Calculated properties

- LaBiO2Te (P21/m): DFT-HSE06 calculated VBM–CBM gap 2.1 eV
- NiAs-type TiSe, pressure: 3 GPa: DFT-PBEsol calculated VBM–CBM gap 0.0 eV
- TlCoCl3 (P63/mmc), spins up-down-up-down: WC calculated VBM–CBM gap 0.0 eV
- Cu4Si (I4/m), +1% uniaxial strain along [110]: DFT-r2SCAN calculated VBM–CBM gap 0.0 eV
- Pt2Sn3 (P21/m), +3% biaxial strain in the (010) plane: DFT-r2SCAN calculated VBM–CBM gap 0.0 eV
- ordered Si₀.₅Ge₀.₅ (Pmma): r²SCAN0 calculated VBM–CBM gap 1.6 eV; vs lab value: Si0.5Ge0.5 (alloy, amorphous): optical gap = 1.45 eV (film, hydrogenated a-Si,Ge:H, about 50 at.% Ge, glow discharge, Tauc plot)
- Al2SSe2 (I41md), at 4 GPa: M06 calculated VBM–CBM gap 4.0 eV
- gallium aluminum phosphide (Ga₂Al₅P₇) (R3m), uniaxially strained by +1% along [112̄0]: DFT-r2SCAN calculated VBM–CBM gap 1.8 eV
- P2-NaCoO₂, applied [11̄00]–[0001] shear of +1.5%: DFT (LDA) calculated VBM–CBM gap 0.7 eV
- In5PAs4 (Imm2): HSE03 calculated VBM–CBM gap 0.4 eV
- PtRu2NiGe4 (Pm): DFT-HSE06 calculated VBM–CBM gap 0.0 eV
- CsCoC₄O₄ (I4̄): AM05 calculated VBM–CBM gap 3.8 eV
- rhombohedral Sb2Te3 (R-3m), +1.12% shear strain between [1-100] and [0001]: r²SCANh calculated VBM–CBM gap 0.5 eV; vs lab value: unstrained Sb2Te3 (R-3m): band gap = 0.3 eV (300 K)
- Co-In compound CoIn₂ (Fddd), uniaxially strained by +1.5% along [001]: AM05 calculated VBM–CBM gap 0.0 eV
- ZnAl₄As₄S (R3m): MVS calculated VBM–CBM gap 2.1 eV
- Nb2Pt2S7Te (Pm): HSE06+D3(BJ) calculated VBM–CBM gap 0.7 eV
- V-Mo compound V₇Mo (P4/mmm), in the Nb₇Mo lattice: DFT-HSE06 calculated VBM–CBM gap 0.0 eV
- erbium silver telluride (ErAgTe₂) (P4̄2₁m), pressure: 4 GPa: DFT-HSE06 (remark: doubtful) calculated VBM–CBM gap 1.4 eV
- Pb₂Zn₃STe₄ (R3m), in the Cd₂Zn₃STe₄ lattice: DFT-HSE06 calculated VBM–CBM gap 1.0 eV
- BaCaSnBiO6 (F-43m): DFT-r2SCAN calculated VBM–CBM gap 0.0 eV
- Au-Ni compound Au₇Ni₂ (P3̄1m), uniaxially strained by -1% along [11̄00]: DFT-HSE06 calculated VBM–CBM gap 0.0 eV
- HfNbSnS6 (P-31c): SCAN+rVV10 calculated VBM–CBM gap 0.0 eV
- FePt2Co (Pmmm): DFT-HSE06 calculated VBM–CBM gap 0.0 eV
- Sr2GaP2O8F2 (P21/c), -0.75% biaxial strain in the (001) plane: DFT-PBEsol calculated VBM–CBM gap 0.0 eV